Calculated properties

## monoclinic CaGa$_2$C$_2$ (#10)
r²SCAN results
remark: doubtful
c lattice constant: 5.551 Å
mean nearest-neighbour distance: 2.109 Å

## BiI$_3$, 2D slab
HSE results
ionisation energy: 7.21 eV

## orthorhombic MnSnO$_4$ (#65)
MACE-MPA-0 (machine-learned potential) results
bulk modulus B$_0$: 165 GPa

## trigonal Al$_4$In$_7$GaN$_{12}$ (#156)
HSE03 results
computed E$_g$ (direct): 1.364 eV